Calculated properties

MACE-MPA-0 (machine-learned potential) gives Hf₂Al (space group #63) an E_f of -0.22 eV atom⁻¹.
HSE gives CrIr₂ (space group #12) an E_f of 0.22 eV atom⁻¹.